Calculated properties

- LaAuAlGa2 (space group Imm2): DFT-PBEsol average DOS within approximately ±0.4 eV of the Fermi level 0.279 states/eV per atom
- GaPd2Zr (space group #194): DFT (r2SCAN) average DOS within approximately ±0.4 eV of the Fermi level 0.517 states/eV per atom